First-principles data

According to r²SCAN with semicore states, the 48 In atoms in non-crystalline In-Zn oxide of metal composition In:Zn = 2:1 (no defects, quench #8) (remark: such values missed their lab check, which had only other elements; a learned potential made the glass) has a mean size of the quadrupole coupling C_Q of ¹¹⁵In (over all) of 214 MHz, a mean size of the quadrupole coupling C_Q of ¹¹⁵In (over the 3 bonded to 4 O) of 294 MHz, a mean size of the quadrupole coupling C_Q of ¹¹⁵In (over the 22 bonded to 5 O) of 231 MHz and a mean size of the quadrupole coupling C_Q of ¹¹⁵In (over the 23 bonded to 6 O) of 187 MHz. According to r²SCAN with semicore states, the 48 In atoms in amorphous In-Ga oxide (In:Ga = 2:1) (defect-free, quenched sample 7) (remark: such values missed their lab check, which had only other elements; a learned potential made the glass) has a mean size of the quadrupole coupling C_Q of ¹¹⁵In (over all) of 224 MHz, a mean size of the quadrupole coupling C_Q of ¹¹⁵In (over the 13 bonded to 5 O) of 219 MHz and a mean size of the quadrupole coupling C_Q of ¹¹⁵In (over the 32 bonded to 6 O) of 231 MHz.